C1 Si1 (No. 44) (at 10 GPa) was studied in r²SCAN, where its longest distance from C to its first shell of neighbours equals 1.596 Å and its change in volume equals -4.360 %.